DFT results

When the reaction Cu(acac)2(g) + 4 AlCl3(g) → Cu(s) + 4 AlCl(g) + 3 C2H2(g) + 4 CO(g) + 8 HCl(g) (acac: acetylacetonate) is calculated with RPBE//rev-vdW-DF2 (remark: this method missed its lab check, putting depositions too far uphill), the ΔEel for the reaction is 23.98 eV, the reaction free energy at 200 °C with each gas at 1 bar is 12.58 eV, the reaction free energy at 300 °C with each gas at 1 bar is 10.52 eV and the reaction free energy at 400 °C with each gas at 1 bar is 8.45 eV.
When the reaction Ni(Me-amd)2(g) + 3 chd(g) → Ni(s) + 3 C6H6(g) + 2 C2H4(g) + 4 HCN(g) + 6 H2(g) (Me-amd: N,N'-dimethylacetamidinate, chd: 1,3-cyclohexadiene) is calculated with RPBE//rev-vdW-DF2 (remark: this method missed its lab check, putting depositions too far uphill), the ΔEel for the reaction is 4.77 eV, the reaction free energy at 200 °C with each gas at 1 bar is -4.01 eV, the reaction free energy at 300 °C with each gas at 1 bar is -5.49 eV and the reaction free energy at 400 °C with each gas at 1 bar is -6.98 eV.
When the reaction of gaseous Mo(C6H6)2 with 2 SiH3CH3(g) to give solid MoSi2, 7 C2H2(g) and 5 H2(g) is calculated with optB88-vdW//rev-vdW-DF2 (remark: this method missed its lab check, putting depositions too far uphill), the ΔEel for the reaction is 15.02 eV, the reaction free energy at 200 °C with each gas at 1 bar is 7.63 eV, the reaction free energy at 300 °C with each gas at 1 bar is 6.30 eV and the reaction free energy at 400 °C with each gas at 1 bar is 4.96 eV.
We ran r2SCAN+rVV10//rev-vdW-DF2 on the reaction Mo2N(s) + MoCl4(g) → 2 MoCl2(s) + MoN(s) (remark: this method missed its lab check, putting depositions too far uphill) and found that its ΔEel for the reaction is -2.58 eV, its reaction free energy at 200 °C with each gas at 1 bar is -1.30 eV, its reaction free energy at 300 °C with each gas at 1 bar is -1.05 eV and its reaction free energy at 400 °C with each gas at 1 bar is -0.80 eV.
When the gas-to-solid reaction forming one NbSi2(s) from Nb(CH3)3Cl2(g) and 9/4 SiH3CH3(g), with 1/4 SiCl2(g), 21/4 CH4(g) and 3/2 HCl(g) as by-products is calculated with r2SCAN+rVV10//rev-vdW-DF2 (remark: this method missed its lab check, putting depositions too far uphill), the ΔEel for the reaction is -3.74 eV, the reaction free energy at 200 °C with each gas at 1 bar is -5.21 eV, the reaction free energy at 300 °C with each gas at 1 bar is -5.56 eV and the reaction free energy at 400 °C with each gas at 1 bar is -5.91 eV.
We ran RPBE//rev-vdW-DF2 on the reaction Co(iPr-amd)2(g) + 2 SiH4(g) → CoSi2(s) + 2 CH3CH(CH3)NC(CH3)NC(CH3)CH3(g) + 5 H2(g) (iPr-amd: N,N'-diisopropylacetamidinate) (remark: this method missed its lab check, putting depositions too far uphill) and found that its ΔEel for the reaction is -1.07 eV, its reaction free energy at 200 °C with each gas at 1 bar is -4.08 eV, its reaction free energy at 300 °C with each gas at 1 bar is -4.61 eV and its reaction free energy at 400 °C with each gas at 1 bar is -5.16 eV.
We ran r2SCAN+rVV10//rev-vdW-DF2 on the reaction Sc(N(CH3)2)3(g) + SiH3Cl(g) → ScSi(s) + 3 CH3NCH2(g) + 5/2 H2(g) + HCl(g) (remark: this method missed its lab check, putting depositions too far uphill) and found that its ΔEel for the reaction is 3.78 eV, its reaction free energy at 200 °C with each gas at 1 bar is 0.46 eV, its reaction free energy at 300 °C with each gas at 1 bar is -0.12 eV and its reaction free energy at 400 °C with each gas at 1 bar is -0.71 eV.
We ran rev-vdW-DF2 on the reaction W((CH3)3CN)2(N(CH3)2)2(g) + 4 N2H4(g) → W(s) + 12 HCN(g) + 17 H2(g) (remark: this method missed its lab check, putting depositions too far uphill) and found that its ΔEel for the reaction is 20.84 eV, its reaction free energy at 200 °C with each gas at 1 bar is 0.55 eV, its reaction free energy at 300 °C with each gas at 1 bar is -2.74 eV and its reaction free energy at 400 °C with each gas at 1 bar is -6.07 eV.
We ran rev-vdW-DF2 on the reaction 7 Al(CH3CH(CH2)CH3)3(g) + ZrBr4(g) → ZrAl3(s) + 4 Al(CH3CH(CH2)CH3)2Br(g) + 13 CH3C(CH2)CH3(g) + 13/2 H2(g) (remark: this method missed its lab check, putting depositions too far uphill) and found that its ΔEel for the reaction is 7.77 eV, its reaction free energy at 200 °C with each gas at 1 bar is -5.07 eV, its reaction free energy at 300 °C with each gas at 1 bar is -7.36 eV and its reaction free energy at 400 °C with each gas at 1 bar is -9.66 eV.
When the reaction Ir(MeCp)(chd)(g) + 12 H2O(g) → Ir(s) + C6H6(g) + 6 CO2(g) + 33/2 H2(g) (chd: 1,3-cyclohexadiene) is calculated with r2SCAN+rVV10//rev-vdW-DF2 (remark: this method missed its lab check, putting depositions too far uphill), the ΔEel for the reaction is 6.02 eV, the reaction free energy at 200 °C with each gas at 1 bar is -2.41 eV, the reaction free energy at 300 °C with each gas at 1 bar is -3.56 eV and the reaction free energy at 400 °C with each gas at 1 bar is -4.75 eV.
When the reaction of ZrBr4(g) with 2 SiHCl3(g) and 4 H2(g) to give ZrSi2(s), 4 HBr(g) and 6 HCl(g) is calculated with rev-vdW-DF2 (remark: this method missed its lab check, putting depositions too far uphill), the ΔEel for the reaction is 7.94 eV, the reaction free energy at 200 °C with each gas at 1 bar is 5.90 eV, the reaction free energy at 300 °C with each gas at 1 bar is 5.49 eV and the reaction free energy at 400 °C with each gas at 1 bar is 5.09 eV.
We ran r2SCAN+rVV10//rev-vdW-DF2 on the reaction Cu(hfac)(vtms)(g) + [AlCl3]2(g) + 2 H2(g) → CuAl(s) + Al(hfac)Cl2(g) + vtms(g) + 4 HCl(g) (hfac: hexafluoroacetylacetonate, vtms: vinyltrimethylsilane, SiC5H12) (remark: this method missed its lab check, putting depositions too far uphill) and found that its ΔEel for the reaction is 3.02 eV, its reaction free energy at 200 °C with each gas at 1 bar is 1.47 eV, its reaction free energy at 300 °C with each gas at 1 bar is 1.16 eV and its reaction free energy at 400 °C with each gas at 1 bar is 0.85 eV.
When the reaction Ir(C2H4)2Cp(g) + 15/7 AlH(CH3)2(g) → IrAl(s) + 8/7 AlCp(g) + 2 C2H4(g) + 25/7 CH4(g) is calculated with rev-vdW-DF2 (remark: this method missed its lab check, putting depositions too far uphill), the ΔEel for the reaction is -4.09 eV, the reaction free energy at 200 °C with each gas at 1 bar is -5.72 eV, the reaction free energy at 300 °C with each gas at 1 bar is -6.08 eV and the reaction free energy at 400 °C with each gas at 1 bar is -6.43 eV.
We ran r2SCAN+rVV10//rev-vdW-DF2 on the reaction Ti(N(CH3)2)3Cp(g) + 2 SiH3CH3(g) → TiSi2(s) + 3 CH3NCH2(g) + 7/3 CH3CCH(g) + 16/3 H2(g) (remark: this method missed its lab check, putting depositions too far uphill) and found that its ΔEel for the reaction is 9.64 eV, its reaction free energy at 200 °C with each gas at 1 bar is 3.61 eV, its reaction free energy at 300 °C with each gas at 1 bar is 2.55 eV and its reaction free energy at 400 °C with each gas at 1 bar is 1.48 eV.
We ran RPBE//rev-vdW-DF2 on the reaction 1.362 W(s) + CH3OH(g) → 0.02128 W17O47(s) + WC(s) + 2 H2(g) (remark: not checked against measurements) and found that its ΔEel for the reaction is -0.60 eV, its reaction free energy at 200 °C with each gas at 1 bar is -1.29 eV, its reaction free energy at 300 °C with each gas at 1 bar is -1.35 eV and its reaction free energy at 400 °C with each gas at 1 bar is -1.41 eV.
We ran optB88-vdW//rev-vdW-DF2 on the reaction RuCp2(g) + 15/4 Al(CH3)3(g) → RuAl(s) + 11/4 AlCp(g) + 15/2 CH4(g) (remark: this method missed its lab check, putting depositions too far uphill) and found that its ΔEel for the reaction is -1.97 eV, its reaction free energy at 200 °C with each gas at 1 bar is -4.27 eV, its reaction free energy at 300 °C with each gas at 1 bar is -4.74 eV and its reaction free energy at 400 °C with each gas at 1 bar is -5.20 eV.